Simulation summary

When H$_{2}$(a) → 2 H(a) over Ru(0001) predosed with I to 5.9 atoms/nm² (1.02 nm² of surface per periodic cell) is calculated with harmonic transition-state theory on RPBE//rev-vdW-DF2, the log10 k$_{fwd}$ (s⁻¹) at 200 °C is 12.8, the log10 k$_{fwd}$ (s⁻¹) at 300 °C is 12.9, the log10 k$_{fwd}$ (s⁻¹) at 400 °C is 12.9, the log₁₀(k_−1/s⁻¹), reverse step, per site with θ = 1 for each reacting adsorbate, T = 300 °C is 11.8 and the log10 of the reactive sticking coefficient at 300 °C, neglecting site blocking by the layer is -0.4.